Simulation summary

With CCSD(T)//ωB97X-D3(BJ), we obtain for the gas-phase dissociative electron attachment e⁻ + InH2(NH3) → InH(NH3)⁻ (as loosely held pieces) + H (remark: not checked against measurements) a thermochemical threshold energy at 0 K of 1.51 eV. With PBE0-D3(BJ)//ωB97X-D3(BJ), we obtain for the gas-phase dissociative electron attachment e⁻ + AlCl(SMe) → Al(SMe)⁻ + Cl (remark: not checked against measurements) a thermochemical threshold energy at 0 K of 2.97 eV. Calculations on the gas-phase dissociative ionization e⁻ + Pd(acac)2 → Pd(acac) + acac⁺ (rearranged) + 2 e⁻ (acac: acetylacetonato) with PBE0-D3(BJ)//ωB97X-D3(BJ) (remark: not checked against measurements) yield a thermochemical threshold energy at 0 K of 11.81 eV. With r²SCAN-D4//ωB97X-D3(BJ), we obtain for the reaction Ru(CO)(PF3)(g) + e⁻ → Ru(CO)⁺(g) + PF3(g) + 2e⁻ (remark: not checked against measurements; a ground state's spin is unsure) a thermochemical threshold energy at 0 K of 9.63 eV. With ωB97M-V//ωB97X-D3(BJ), we obtain for the formation of the NH2⁺/CoCl2⁻ ion pair in electron collisions with free CoCl2(NH2) molecules (remark: not checked against measurements) a thermochemical threshold energy at 0 K of 9.82 eV. Calculations on the gas-phase dissociative electron attachment e⁻ + NbBr2 → NbBr⁻ + Br with B2GP-PLYP-D3(BJ)//ωB97X-D3(BJ) (remark: not checked against measurements; a ground state's spin is unsure) yield a thermochemical threshold energy at 0 K of 3.40 eV. Calculations on the gas-phase dissociative electron attachment e⁻ + HfCpMe2 → HfCpMe⁻ + CH3 with r²SCAN-D4//ωB97X-D3(BJ) (remark: not checked against measurements) yield a thermochemical threshold energy at 0 K of 2.60 eV. Calculations on the dissociative (e,2e) ionization of gas-phase RuI(CO)2 to CO⁺ and neutral RuI(CO) with B2GP-PLYP-D3(BJ)//ωB97X-D3(BJ) (remark: not checked against measurements; a ground state's spin is unsure) yield a thermochemical threshold energy at 0 K of 16.39 eV. With PBE0-D3(BJ)//ωB97X-D3(BJ), we obtain for the O-loss channel forming SiH(OH)⁻ in DEA to gaseous Si(O)H(OH) (remark: not checked against measurements) a thermochemical threshold energy at 0 K of 5.71 eV. Calculations on the gas-phase ion-pair formation e⁻ + TeMe(SMe) → TeMe⁺ + SMe⁻ + e⁻ with B2GP-PLYP-D3(BJ)//ωB97X-D3(BJ) (remark: not checked against measurements) yield a thermochemical threshold energy at 0 K of 8.69 eV. Calculations on the gas-phase dissociative ionization e⁻ + YMe3 → YMe2 + CH3⁺ + 2 e⁻ with r²SCAN-D4//ωB97X-D3(BJ) (remark: not checked against measurements) yield a thermochemical threshold energy at 0 K of 12.72 eV. Calculations on H⁻ formation from CH2=CHCN by gas-phase DEA with CHCHCN as the neutral co-product (parent molecule: acrylonitrile) with CCSD(T)//ωB97X-D3(BJ) (remark: not checked against measurements) yield a thermochemical threshold energy at 0 K of 4.11 eV. With CCSD(T)//ωB97X-D3(BJ), we obtain for the reaction AlCl2(NH3)(g) + e⁻ → AlCl2⁺(g) + NH3(g) + 2e⁻ (remark: not checked against measurements) a thermochemical threshold energy at 0 K of 9.00 eV. Calculations on the gas-phase negative-ion formation process MoS + e⁻ → S⁻ + Mo with B2GP-PLYP-D3(BJ)//ωB97X-D3(BJ) (remark: not checked against measurements) yield a thermochemical threshold energy at 0 K of 1.76 eV. With PBE0-D3(BJ)//ωB97X-D3(BJ), we obtain for the gas-phase dissociative ionization e⁻ + BMeF2 → BMeF + F⁺ + 2 e⁻ (remark: not checked against measurements) a thermochemical threshold energy at 0 K of 24.64 eV. Calculations on the gas-phase dissociative ionization e⁻ + V(OH)2 → V(OH) + OH⁺ + 2 e⁻ with B2GP-PLYP-D3(BJ)//ωB97X-D3(BJ) (remark: not checked against measurements) yield a thermochemical threshold energy at 0 K of 18.20 eV. Calculations on the formation of the CO⁺/SiCl2⁻ ion pair in electron collisions with free SiCl2(CO) molecules with r²SCAN-D4//ωB97X-D3(BJ) (remark: not checked against measurements) yield a thermochemical threshold energy at 0 K of 12.56 eV. With ωB97M-V//ωB97X-D3(BJ), we obtain for the gas-phase ion-pair formation e⁻ + SnH3(iPr) → SnH3⁻ + iPr⁺ + e⁻ (remark: not checked against measurements) a thermochemical threshold energy at 0 K of 7.94 eV. With CCSD(T)//ωB97X-D3(BJ), we obtain for the formation of the ZrCl2⁺/O⁻ ion pair in electron collisions with free ZrOCl2 molecules (remark: not checked against measurements) a thermochemical threshold energy at 0 K of 13.58 eV. With PBE0-D3(BJ)//ωB97X-D3(BJ), we obtain for the gas-phase ion-pair formation e⁻ + ZrF4(PH3) → ZrF4⁻ + PH3⁺ + e⁻ (remark: not checked against measurements) a thermochemical threshold energy at 0 K of 9.54 eV. With r²SCAN-D4//ωB97X-D3(BJ), we obtain for the reaction Mo(CO)2(N2)(g) + e⁻ → Mo(CO)2⁺(g) + N2(g) + 2e⁻ (remark: not checked against measurements) a thermochemical threshold energy at 0 K of 8.83 eV. Calculations on the gas-phase dissociative ionization e⁻ + MgBr → Mg + Br⁺ + 2 e⁻ with ωB97M-V//ωB97X-D3(BJ) (remark: not checked against measurements) yield a thermochemical threshold energy at 0 K of 14.10 eV. With ωB97M-V//ωB97X-D3(BJ), we obtain for the O-loss channel forming CrBr⁻ in DEA to gaseous CrOBr (remark: not checked against measurements; unsure, as CCSD(T) disagrees; a ground state's spin is unsure) a thermochemical threshold energy at 0 K of 3.43 eV. With B2GP-PLYP-D3(BJ)//ωB97X-D3(BJ), we obtain for electron-impact cracking of CoBr(CO)2 gas to Co(CO)2⁺ + Br + 2e⁻ (remark: not checked against measurements) a thermochemical threshold energy at 0 K of 10.21 eV. With r²SCAN-D4//ωB97X-D3(BJ), we obtain for the gas-phase dissociative electron attachment e⁻ + Si(NMe2)(OMe)3 → Si(NMe2)(OMe)2 + OCH3⁻ (remark: not checked against measurements) a thermochemical threshold energy at 0 K of 3.49 eV. Calculations on dissociative electron capture by gaseous AgCl(N2) to give Ag(N2) + Cl⁻ with ωB97M-V//ωB97X-D3(BJ) (remark: not checked against measurements; a ligand is only loosely held, with no true bond) yield a thermochemical threshold energy at 0 K of 0.19 eV. Calculations on the dissociative ionization channel Al(allyl)(g) + e⁻ → Al⁺(g) + allyl(g) + 2 e⁻ with r²SCAN-D4//ωB97X-D3(BJ) (remark: not checked against measurements) yield a thermochemical threshold energy at 0 K of 8.72 eV. Calculations on the gas-phase negative-ion formation process BN + e⁻ → B⁻ + N (parent molecule: boron mononitride) with r²SCAN-D4//ωB97X-D3(BJ) (remark: not checked against measurements) yield a thermochemical threshold energy at 0 K of 4.22 eV. With CCSD(T)//ωB97X-D3(BJ), we obtain for dissociative ionization of gaseous AlOCl2 into AlCl2 + O⁺ + 2 e⁻ by electron impact (remark: not checked against measurements) a thermochemical threshold energy at 0 K of 18.06 eV. Calculations on the gas-phase dissociative ionization e⁻ + LaMe2 → LaMe⁺ + CH3 + 2 e⁻ with ωB97M-V//ωB97X-D3(BJ) (remark: not checked against measurements) yield a thermochemical threshold energy at 0 K of 7.86 eV. Calculations on the gas-phase dissociative electron attachment e⁻ + GeCl3(OiPr) → GeCl3⁻ + OiPr with B2GP-PLYP-D3(BJ)//ωB97X-D3(BJ) (remark: not checked against measurements) yield a thermochemical threshold energy at 0 K of 0.02 eV. Calculations on electron-impact cracking of Si(GeH3)F3 gas to Si(GeH3)F2⁺ + F + 2e⁻ with CCSD(T)//ωB97X-D3(BJ) (remark: not checked against measurements) yield a thermochemical threshold energy at 0 K of 14.30 eV.